Computed values

TaSi2 (P6222), stoichiometric crystal
functional: PBEsol + transition-state theory with r2SCAN vibrations
remark: the same calculation in r2SCAN missed its lab check on diffusion in compounds; a lower path may exist
diffusion activation energy Q of Ta in the c direction at 300 °C (net atomic transport, not tracer): 5.57 eV
log10 of the mass-transport (non-tracer) diffusion coefficient of Ta along the c axis in cm²/s at 100 °C: -75.8
log10 of the mass-transport (non-tracer) diffusion coefficient of Ta along the c axis in cm²/s at 300 °C: -49.5
log10 of the mass-transport (non-tracer) diffusion coefficient of Ta along the c axis in cm²/s at 400 °C: -42.3

ditantalum silicide (#140), ideal stoichiometry
functional: PBEsol + transition-state theory with r2SCAN vibrations
remark: the same calculation in r2SCAN missed its lab check on diffusion in compounds; a lower path may exist
Ea(Ta, ⊥ c, 300 °C) for net transport, non-tracer: 5.79 eV
log10[D_Ta (cm² s⁻¹)] for net mass transport, not tracer diffusion, at 100 °C, ⊥ c: -79.3
log10[D_Ta (cm² s⁻¹)] for net mass transport, not tracer diffusion, at 300 °C, ⊥ c: -52.0
log10[D_Ta (cm² s⁻¹)] for net mass transport, not tracer diffusion, at 400 °C, ⊥ c: -44.5

Al3Ta (I4/mmm), 0.2 at.% excess Al, D022 structure
functional: RPBE + transition-state theory with r2SCAN vibrations
remark: the same calculation in r2SCAN missed its lab check on diffusion in compounds; a lower path may exist
diffusion activation energy Q of Ta in the c direction at 300 °C (net atomic transport, not tracer): 4.97 eV
log10 of the mass-transport (non-tracer) diffusion coefficient of Ta along the c axis in cm²/s at 100 °C: -67.2
log10 of the mass-transport (non-tracer) diffusion coefficient of Ta along the c axis in cm²/s at 300 °C: -43.8
log10 of the mass-transport (non-tracer) diffusion coefficient of Ta along the c axis in cm²/s at 400 °C: -37.3